We ran PBEsol+D3 on Sn₂S₃Se (P1) (remark: doubtful: it includes the strain energy of another functional's geometry) and found that its relative energy vs. P1̄ ordering is 1.850 meV/atom.
When AuK₄I₂Cl (P2/m) is calculated with HSE06, the relative energy vs. P1̄ ordering is -4.217 meV/atom.